Simulation summary

When Cu<sub>7</sub>Ni intermetallic (space group Fm-3m, No. 225) is calculated with PBEsol, the Voigt-Reuss-Hill Poisson ratio ν<sub>VRH</sub> is 0.335, the v<sub>L</sub> (polycrystal) is 5.266 km s⁻¹, the polycrystalline transverse sound velocity is 2.623 km s⁻¹ and the Debye temperature from elastic constants is 391.7 K.
We ran PBE on rock-salt SrO (space group Fm-3m, No. 225) and found that its Voigt-Reuss-Hill Poisson ratio ν<sub>VRH</sub> is 0.224, its v<sub>L</sub> (polycrystal) is 6.014 km s⁻¹, its polycrystalline transverse sound velocity is 3.585 km s⁻¹ and its Debye temperature from elastic constants is 455.5 K. Experiment gives SrO (Fm-3m) a Poisson's ratio of 0.21 (cubic, polycrystal, 293 K), a longitudinal speed of sound of 5.817 km/s (rock salt, single crystal, 298 K, Hill average from single-crystal constants, ultrasonic pulse), a transverse speed of sound of 3.43 km/s (rock salt, polycrystal) and a Debye temperature of 438.5 K (rock salt, 296 K, from elastic constants, Hill average of single-crystal elastic constants, ultrasonic pulse).